Compound & Space group & Theory & r2SCAN+U mean linear CTE at room temperature [10⁻⁶/K] & r²SCAN+U average coefficient of linear thermal expansion between 300 and 1000 K [10⁻⁶/K] & Mean Grüneisen coefficient at room temperature using Hubbard-corrected r2SCAN & Product of volumetric thermal expansion coefficient and isothermal bulk modulus at room temperature (r2SCAN+U) [MPa/K] \\
\hline
CsCr(CO3)2 & R-3 & r²SCAN+U, quasi-harmonic to first order & 11.0 & 12.3 & 0.97 & 1.80 \\